First-principles data

Crystal & System & Method & Remark & s-channel spin population in the atom's projector augmented-wave sphere [electrons] & p contribution to the atom's net spin in its projector augmented-wave (PAW) sphere [electrons] & d spin density integrated over the atom's PAW sphere [electrons] \\
\hline
amorphous InGaZnO4 (cooled at 270 K/ps) & Zn atom (neighbours O at 1.93, 1.97 and 1.98 Å; nearest metal Ga at 2.93 Å; 1.94 Å from the defect) at an O vacancy (charge +1; the missing O was bonded to 1 In and 2 Zn; nearest metals Zn at 1.9 Å, Zn at 2.0 Å, In at 2.7 Å, Ga at 3.6 Å and Zn at 3.6 Å) & HSE06 on r²SCAN geometries & a learned potential made the glass; this form is never the stable one in HSE06 & 0.059 & 0.048 & 0.000 \\